{"compound": "amorphous InGaZnO4 of low density (5.24 g/cm³)", "system": "Ga atom (bonded to 4 O at 1.83 to 1.88 Å), defect-free, quenched sample 8", "method": "r2SCAN with semicore states", "remark": "such values missed their lab check; a learned potential made the glass", "quadrupole coupling C_Q of ⁷¹Ga [MHz]": 13.9}